r²SCAN predicts that Sr2Pb2HoCu3O8 in No. 123 (remark: has imaginary modes; without LO-TO splitting) has a top zone-centre optical mode of 649 cm^-1.
r²SCAN predicts that Nb2CS MAX phase (remark: without LO-TO splitting) has a top zone-centre optical mode of 643 cm^-1.
r²SCAN gives Ba3ZnIrO6 in No. 15 (remark: without LO-TO splitting) a top zone-centre optical mode of 622 cm^-1.
r2SCAN+rVV10 gives Ba3Mn2S6 in No. 139 (remark: without LO-TO splitting) a top zone-centre optical mode of 348 cm^-1.